{"formula": "amorphous InGaZnO4 of low density (5.24 g/cm³)", "case": "O atom (bonded to 1 In, 1 Ga and 1 Zn at 1.80 to 2.06 Å), defect-free, quenched sample 4", "xc": "LAK on r2SCAN geometries", "remark": "such values missed their lab check; a learned potential made the glass", "¹⁷O quadrupolar coupling constant C_Q [MHz]": 4.58}
{"formula": "amorphous ternary oxide containing indium and gallium in a mole ratio of 1 to 1", "case": "O atom (bonded to 3 In and 1 Ga; 2.86 Å from the defect) at an O vacancy (charge 0; the missing O was bonded to 1 In and 2 Ga; nearest metals Ga at 1.4 Å, Ga at 1.6 Å, In at 2.6 Å, In at 3.8 Å and In at 3.9 Å)", "xc": "HSE06 on r2SCAN geometries", "remark": "such values missed their lab check; a learned potential made the glass", "¹⁷O quadrupolar coupling constant C_Q [MHz]": -3.27}
{"formula": "amorphous ternary oxide containing indium and zinc in a mole ratio of 1 to 2", "case": "O atom (bonded to 3 In and 1 Zn at 2.02 to 2.20 Å), sample 2, generated by quenching, no defect introduced", "xc": "r2SCAN with semicore states", "remark": "such values missed their lab check; a learned potential made the glass", "¹⁷O quadrupolar coupling constant C_Q [MHz]": -2.11}
{"formula": "amorphous In-Ga-Zn-O (In:Ga:Zn = 2:1:1)", "case": "O atom (of a hydroxyl; neighbours Ga at 1.89 Å (which has 4 O), Zn at 2.04 Å (5 O); H at 1.005 Å; 1.0 Å from the defect) at interstitial H (charge +1; as a hydroxyl; nearest metals Zn at 2.3 Å, Ga at 2.4 Å, Zn at 2.9 Å, Zn at 3.0 Å and In at 3.0 Å)", "xc": "HSE06 on r2SCAN geometries", "remark": "such values missed their lab check; a learned potential made the glass; the structure isn't a minimum in HSE06; the sign means little, as η is near 1", "¹⁷O quadrupolar coupling constant C_Q [MHz]": -4.29, "quadrupolar asymmetry parameter ηQ": 0.95}
{"formula": "amorphous In-Ga-Zn-O (In:Ga:Zn = 10:1:1)", "case": "O atom (of a hydroxyl; neighbours In at 2.23 Å (which has 6 O), In at 2.35 Å (6 O), In at 2.41 Å (6 O); H at 0.971 Å; 0.97 Å from the defect) at interstitial H (charge +1; as a hydroxyl; nearest metals In at 2.5 Å, In at 2.6 Å, In at 2.6 Å, In at 2.9 Å and In at 3.1 Å)", "xc": "DFT-r2SCAN", "remark": "such values missed their lab check; a learned potential made the glass", "¹⁷O quadrupolar coupling constant C_Q [MHz]": -6.45, "quadrupolar asymmetry parameter ηQ": 0.42}
{"formula": "amorphous In-Ga-Zn-O (In:Ga:Zn = 1:3:2)", "case": "O atom (neighbours Ga at 1.85 Å (which has 4 O), Ga at 1.87 Å (4 O), Zn at 2.14 Å (3 O), Zn at 2.31 Å (4 O); 2.53 Å from the defect) at an O vacancy (charge 0; the missing O was bonded to 1 Ga and 3 Zn; nearest metals Zn at 1.4 Å, Ga at 1.6 Å, Zn at 2.0 Å, Zn at 2.0 Å and Ga at 3.1 Å)", "xc": "DFT-r2SCAN", "remark": "such values missed their lab check; a learned potential made the glass", "¹⁷O quadrupolar coupling constant C_Q [MHz]": 3.89, "quadrupolar asymmetry parameter ηQ": 0.65}
{"formula": "amorphous Ga2O3", "case": "O atom (bonded to 3 Ga; 3.02 Å from the defect) at an O vacancy holding two H (charge +2; as one H on metal and a hydroxyl; the missing O was bonded to 3 Ga; nearest metals Ga at 1.8 Å, Ga at 1.8 Å, Ga at 2.6 Å, Ga at 3.1 Å and Ga at 3.5 Å)", "xc": "DFT-r2SCAN", "remark": "such values missed their lab check; a learned potential made the glass", "¹⁷O quadrupolar coupling constant C_Q [MHz]": 5.89, "quadrupolar asymmetry parameter ηQ": 0.24}
{"formula": "amorphous In-Ga-Zn-O (In:Ga:Zn = 3:1:2)", "case": "O atom (bonded to 2 Ga and 2 Zn at 1.86 to 2.08 Å), sample 2, generated by quenching, no defect introduced", "xc": "DFT-r2SCAN", "remark": "such values missed their lab check; a learned potential made the glass", "¹⁷O quadrupolar coupling constant C_Q [MHz]": -3.34, "quadrupolar asymmetry parameter ηQ": 0.54}
{"formula": "amorphous In-Ga-Zn oxide (In:Ga:Zn = 1:1:2)", "case": "O atom (bonded to 1 In, 1 Ga and 1 Zn; 2.62 Å from the defect) at interstitial H (charge -1; as a hydroxyl; nearest metals In at 2.5 Å, In at 2.6 Å, In at 2.8 Å, Zn at 2.8 Å and Ga at 3.0 Å)", "xc": "LAK on r2SCAN geometries", "remark": "such values missed their lab check; a learned potential made the glass; metals trap two of the electrons, and in HSE06 such forms are almost never as stable as charge +1; includes a lasting rearrangement of the glass", "¹⁷O quadrupolar coupling constant C_Q [MHz]": 5.29}
{"formula": "amorphous In-Ga-Zn-O (In:Ga:Zn = 2:2:1)", "case": "O atom (bonded to 2 In and 2 Ga; 3.40 Å from the defect) at interstitial H (charge +1; as a hydroxyl; nearest metals Zn at 2.3 Å, Zn at 2.5 Å, In at 2.7 Å, Ga at 2.9 Å and Ga at 3.0 Å)", "xc": "LAK on r2SCAN geometries", "remark": "such values missed their lab check; a learned potential made the glass; includes a lasting rearrangement of the glass", "¹⁷O quadrupolar coupling constant C_Q [MHz]": -2.02}
{"formula": "amorphous In-Zn oxide (In:Zn = 2:1)", "case": "O atom (bonded to 3 In and 1 Zn; 3.11 Å from the defect) at an O vacancy (charge +2; the missing O was bonded to 3 In and 1 Zn; nearest metals Zn at 1.9 Å, In at 2.3 Å, In at 2.6 Å, In at 2.7 Å and In at 3.2 Å)", "xc": "DFT-r2SCAN", "remark": "such values missed their lab check; a learned potential made the glass", "¹⁷O quadrupolar coupling constant C_Q [MHz]": -2.45, "quadrupolar asymmetry parameter ηQ": 0.43}
{"formula": "amorphous ternary oxide containing indium and gallium in a mole ratio of 2 to 1", "case": "O atom (of a hydroxyl; neighbours Ga at 1.83 Å (which has 4 O), In at 2.16 Å (6 O); H at 0.979 Å; 0.98 Å from the defect) at interstitial H (charge -1; as a hydroxyl; nearest metals Ga at 2.3 Å, In at 2.6 Å, Ga at 2.7 Å, In at 3.0 Å and Ga at 3.5 Å)", "xc": "LAK on r2SCAN geometries", "remark": "such values missed their lab check; a learned potential made the glass; it may ionize in a larger cell; metals trap two of the electrons, and in HSE06 such forms are almost never as stable as charge +1; includes a lasting rearrangement of the glass; the sign means little, as η is near 1", "¹⁷O quadrupolar coupling constant C_Q [MHz]": -5.98, "quadrupolar asymmetry parameter ηQ": 0.93}